Calculated properties

crystal	symmetry	method	result
lithium thioantimonate (Li3SbS4)	Pmn2_1	at 0 K, r2SCAN	largest clamped Pockels coefficient r 2.70 pm/V; clamped n³r in the best direction 23.4 pm/V; largest clamped n³r over the permittivity along the field 3.53 pm/V
Rb2MgCdI6	Fm-3m	an optimally tuned hybrid (PBE-based)	tuned share of exact exchange at short range 47.4 %; spread of the Wannier function that it's tuned on 2.37 Å²